Computed values

clean W(110) surface after uptake of 21.2 H atoms/nm², cell area 0.85 nm²
functional: r2SCAN+rVV10
remark: from a provisional projection
⟨ICOHP⟩ of intact W–W back bonds, before modification, surface W sites taking up 4 added H: -2.60 eV
final-state average ICOHP of the unbroken back bonds to W of surface W atoms having 4 added H neighbours: -2.15 eV